Simulation summary

Calculations on the AlInP<sub>2</sub>(001) [P-4m2] [zincblende (100)]/RuS<sub>2</sub>(100) [Pa-3] heterojunction with r²SCAN+rVV10 with HSE06 band edges yield a VBM of AlInP<sub>2</sub> relative to RuS<sub>2</sub> of 0.509 eV and a CBM of AlInP<sub>2</sub> relative to RuS<sub>2</sub> of 0.947 eV. Calculations on the KI(100) [Fm-3m]/CdTe(110) [F-43m] heterojunction with r²SCAN+rVV10 with HSE06 band edges yield a VBM of KI relative to CdTe of -1.10 eV and a CBM of KI relative to CdTe of 2.32 eV. With r²SCAN+rVV10 with HSE06 band edges, we obtain for the SiO<sub>2</sub>(10-11) [P3<sub>2</sub>21]/InGaAs<sub>2</sub>(100) [P-4m2] [zincblende (110)] heterojunction, lattice match 2 a VBM of SiO<sub>2</sub> relative to InGaAs<sub>2</sub> of -3.52 eV and a CBM of SiO<sub>2</sub> relative to InGaAs<sub>2</sub> of 3.78 eV. With r²SCAN+rVV10 with HSE06 band edges, we obtain for C2/m SrBi2O4(100) on I4/mmm Ba2SnO4(001) a VBM of SrBi<sub>2</sub>O<sub>4</sub> relative to Ba<sub>2</sub>SnO<sub>4</sub> of -0.591 eV and a CBM of SrBi<sub>2</sub>O<sub>4</sub> relative to Ba<sub>2</sub>SnO<sub>4</sub> of -1.48 eV. With r²SCAN+rVV10 with HSE06 band edges, we obtain for the LaOF(101) [P4/nmm]/YVO<sub>4</sub>(100) [I4<sub>1</sub>/amd] heterojunction a VBM of LaOF relative to YVO<sub>4</sub> of 1.16 eV and a CBM of LaOF relative to YVO<sub>4</sub> of 3.10 eV. With r²SCAN+rVV10 with HSE06 band edges, we obtain for Fm-3m Na2Te(111) on Fm-3m K2Te(111) a VBM of Na<sub>2</sub>Te relative to K<sub>2</sub>Te of 0.156 eV and a CBM of Na<sub>2</sub>Te relative to K<sub>2</sub>Te of 0.0944 eV. With r²SCAN+rVV10 with HSE06 band edges, we obtain for Fm-3m CaO(100) on F-43m BeS(100) a VBM of CaO relative to BeS of -1.55 eV and a CBM of CaO relative to BeS of -0.316 eV. Calculations on the MgAl<sub>2</sub>O<sub>4</sub>(110) [Fd-3m]/CoF<sub>2</sub>(100) [P4<sub>2</sub>/mnm] heterojunction with r²SCAN+rVV10 with HSE06 band edges yield a VBM of MgAl<sub>2</sub>O<sub>4</sub> relative to CoF<sub>2</sub> of 0.746 eV and a CBM of MgAl<sub>2</sub>O<sub>4</sub> relative to CoF<sub>2</sub> of 3.05 eV.